formula & space group & functional & remark & result \\
\hline
Hf3Si3N8 & P31c & MS2 & - & harmonic average of the effective mass of holes over crystal directions 1.070 m_e \\
beta-Sn3N4 & P63/m & PET-OMAD-S (machine-learned potential) & without LO-TO splitting & ω$_{max}$(Γ) 755 cm-1 \\